| Compound | Space group | Method | Remark | Incompressibility [GPa] |
|---|---|---|---|---|
| trigonal Li₂RhO₂F | P3̄m1 | SevenNet-0 (machine-learned potential) | - | 96 |
| hexagonal RbCdP | P6₃/mmc | PBEsol | - | 33 |
| trigonal Ti₂S₂SeTe | P3m1 | rVV10 | - | 39 |
| rhombohedral Hf₂V₂W₃ | R3̄m | SevenNet-0 (machine-learned potential) | - | 202 |
| BaLaAgS3 | Cmcm | PBEsol | - | 50 |
| Sc2Ti2O7 | C2/m | r2SCAN | - | 147 |
| cubic VSi | P2₁3 | PBEsol | - | 192 |
| orthorhombic Zr₃Ru | Immm | PBEsol | - | 125 |
| tetragonal FeIn₃ | P4₂/mnm | HSE06 | doubtful: a missing or small moment may come from starting with too little spin, or none | 88 |
| rhombohedral CdAl₄Sb₄S | R3m | PET-OMat-S (machine-learned potential) | - | 48 |
| rhombohedral Cd₄BeTe₅ | R3m | MACE-MPA-0+D3(BJ) (machine-learned potential) | - | 44 |
| InGa5Bi6 | P3m1 | MACE-MPA-0+D3(BJ) (machine-learned potential) | - | 49 |
| cubic Zn₂Sn | Fm3̄m | PET-MAD-S 1.6 (machine-learned potential) | - | 59 |
| A15 Ta₃Pt | - | MACE-MPA-0 (machine-learned potential) | - | 305 |
| tetragonal Ni₄ZnAl₃ | P4/mmm | PET-OMat-S (machine-learned potential) | - | 155 |
| cubic TaRuCoCu | F4̄3m | PET-OMat-S (machine-learned potential) | - | 202 |